- rhombohedral TiBaO₃, manganese substitutional on titanium (Mn(Ti)): DD-RSH-CAM (remark: less sure for a partly filled d or f shell; this method missed its lab check) trap level Et − Ev (+2/0) 1.26 eV, trap depth Ec − Et (+2/0) 3.93 eV, trap level Et − Ev (0/-1) 1.57 eV, trap depth Ec − Et (0/-1) 3.62 eV, trap level Et − Ev (-1/-2) 2.18 eV, trap depth Ec − Et (-1/-2) 3.01 eV